Simulation summary

[DFT (r2SCAN)] m-ZrO₂, hafnium incorporated on the zirconium sublattice paired with nitrogen incorporated on the oxygen sublattice, charge +2, at a 3-fold site of O, C1 symmetry, local vibrational mode: the only one, mainly a stretch of O-N (remark: its lab check passed, but had no case like this): ν_harm(¹⁵N) − ν_harm(¹⁴N) for isotopic substitution of the defect N = -18.1 cm^-1, ¹⁶O → ¹⁸O isotope shift of the harmonic frequency for an O atom 1.39 Å from the defect N atom = -24.5 cm^-1
[DFT (r2SCAN)] zinc-blende SiC, boron incorporated on the silicon sublattice paired with hydrogen at an interstitial site, 3C polytype, charge 0, C3v symmetry, local vibrational mode: the highest of 2, mainly a stretch of C-H: H→D isotope shift of the defect's harmonic vibrational frequency = -836.3 cm^-1, ratio of harmonic wavenumbers before and after replacing the H atom in the defect with deuterium = 1.371, harmonic wavenumber shift on replacing ¹²C with ¹³C at a neighboring site 1.09 Å from the defect H atom = -7.1 cm^-1
[DFT (r2SCAN)] wurtzite AlN in P63mc, interstitial N next to interstitial N, charge -1, C1 symmetry, local vibrational mode: the 3rd highest of 3 found about its light atoms (remark: the defect has a further local mode, which wasn't calculated): harmonic isotopic shift on replacing both ¹⁴N atoms of the defect with ¹⁵N = -12.5 cm^-1
[DFT (r2SCAN)] zinc-blende ZnS in F-43m, Al on Zn's site next to Na on Zn's site, charge 0, Cs symmetry, local vibrational mode: the highest of 5 found about its light atoms, mainly a stretch of S-Al (remark: the defect has a further local mode, which wasn't calculated): Δω_harm (³²S → ³⁴S, one S at 2.22 Å from the defect Al atom) = -4.8 cm^-1
[DFT (r2SCAN)] CuAu-I ordered In₀.₅Ga₀.₅As, carbon incorporated on the arsenic sublattice paired with tellurium incorporated on the arsenic sublattice, In and Ga in alternate (001) planes (the real alloy is mostly random), charge 0, Cs symmetry, local vibrational mode: the highest of 3, mainly a stretch of Ga-C: harmonic vibrational frequency shift on substituting ¹³C for the defect's ¹²C = -21.0 cm^-1
[DFT (r2SCAN)] HfSiO₄ in I4₁/amd, silicon on the hafnium site paired with silicon on the hafnium site, charge +2, C1 symmetry, local vibrational mode: the highest of 4 found about its light atoms, in a phonon gap (remark: its lab check passed, but had no case like this; further local modes may be missing): Δω_harm (²⁸Si → ³⁰Si, both defect Si atoms) = -4.9 cm^-1
[DFT (r2SCAN)] zinc-blende GaAs in F4̄3m, gallium on the arsenic site paired with oxygen incorporated on the arsenic sublattice, charge +1, C1 symmetry, local vibrational mode: the highest of 2 (remark: the ground state's spin is unsure; a nearby empty level may soften the modes too much; the cell may be too small): ν_harm(¹⁸O) − ν_harm(¹⁶O) for isotopic substitution of the defect O = -23.3 cm^-1
[DFT (r2SCAN)] HfO2 in Pca21, Si on Hf's site next to Y on Hf's site, charge -1, C1 symmetry, local vibrational mode: the 2nd highest of 3 (remark: its lab check passed, but had no case like this; may lie within the host's longitudinal optical band): Δω_harm (²⁸Si→³⁰Si at defect Si) = -5.5 cm^-1
[DFT (r2SCAN)] wurtzite GaN in P6₃mc, arsenic incorporated on the nitrogen sublattice paired with beryllium incorporated on the gallium sublattice, charge +1, Cs symmetry, local vibrational mode: the 5th highest of 7, in a phonon gap (remark: its lab check passed, but had no case like this; the structure may be metastable in r2SCAN; the structure changed as it relaxed): ν_harm(¹⁵N) − ν_harm(¹⁴N) for substitution of one N at a distance of 1.71 Å from the defect Be = -7.5 cm^-1
[DFT (r2SCAN)] diamond (C), substitutional arsenic atom paired with interstitial carbon, charge -1, Cs symmetry, local vibrational mode: the 5th highest of 5 found about its light atoms, mostly of atoms other than the defect's C (remark: the defect has a further local mode, which wasn't calculated): harmonic vibrational frequency shift on substituting ¹³C for the defect's ¹²C = -1.6 cm^-1
[DFT (r2SCAN)] zinc-blende BAs, carbon incorporated on the arsenic sublattice paired with carbon incorporated on the arsenic sublattice, charge 0, Cs symmetry, local vibrational mode: the highest of 12 found about its light atoms, mainly a stretch of B-C (remark: the structure may be metastable in r2SCAN; a nearby empty level may soften the modes too much; further local modes may be missing): harmonic vibrational frequency shift on substituting ¹³C for both ¹²C atoms of the defect = -19.9 cm^-1, isotopic shift of the harmonic frequency on replacing ¹¹B with ¹⁰B at one site 1.59 Å from the C atom of the defect = 20.2 cm^-1
[DFT (r2SCAN)] 2H-MoS₂, fluorine incorporated on the sulfur sublattice paired with nitrogen incorporated on the sulfur sublattice, 2H polytype, at the measured lattice, charge 0, C3v symmetry, local vibrational mode: the 2nd highest of 3, 2-fold degenerate: ν_harm(¹⁵N) − ν_harm(¹⁴N) for isotopic substitution of the defect N = -18.9 cm^-1